First-principles data

Ba₂CaWN₄ (#59) / r2SCAN meta-GGA / average Ba Bader charge: 1.42 e / average Ca Bader charge: 1.47 e / average W Bader charge: 2.32 e / average N Bader charge: -1.66 e